First-principles data

Q: What does DFT (PBEsol) give for the band of the O-H stretch of OH bonded to Si (the lower in wavenumber of 2 such; one mode per cell) at the reacting site after the step Y-O-H* + HfCl4 → Y-O-HfCl3* + HCl (earlier: YCp3 binds at O-H and loses Cp as CpH, then H2O replaces the grafted group's Cp with OH, releasing CpH (twice)) on α-cristobalite SiO2(101) with a single-silanol density of 4.9 nm⁻² (cell covering 1.6 square nanometres) (remark: another conformer than in r2SCAN+rVV10; one OH had gained or lost an atom beforehand, which the equation doesn't show; the product may have lower forms)?
A: The mean length of the stretching bonds is 0.977 Å.